DFT results

r²SCAN run on amorphous InGaZnO4, O atom (bonded to 1 In and 2 Ga; 3.14 Å from the defect) at an O vacancy (charge 0; the missing O was bonded to 2 In and 1 Ga; nearest metals In at 1.4 Å, Ga at 1.7 Å, In at 2.2 Å, Ga at 3.7 Å and Ga at 3.7 Å) (remark: such values missed their lab check; a learned potential made the glass) finished: C_Q(¹⁷O) = 5.05 MHz, quadrupolar asymmetry parameter ηQ = 0.51